First-principles data

At the r2SCAN level, Al₇Cu₂Sc₃ [R3̄m, No. 166] shows a formation energy per atom of -0.46 eV/atom.
According to r2SCAN, PtNiLa₂Si₄ [Amm2, No. 38] has a formation energy per atom of -0.88 eV/atom.
According to r2SCAN, SmLaRb₂O₄ [P2/m, No. 10] has a formation energy per atom of -2.84 eV/atom.
According to r2SCAN, Sn₂CoTa₆ [P6̄2m, No. 189] has a formation energy per atom of -0.04 eV/atom.
According to r2SCAN, IrRb₂O₂F₄ [C2/m, No. 12] has a formation energy per atom of -1.99 eV/atom.
According to r2SCAN, CoZr₂Hf [Cmcm, No. 63] has a formation energy per atom of -0.14 eV/atom.
At the r²SCAN+rVV10 level, BiIn₂Sb [I4̄2d, No. 122] shows a formation energy per atom of -0.12 eV/atom.
According to r²SCAN+rVV10, KThCl5 [C2/c] has a formation energy per atom of -2.43 eV/atom.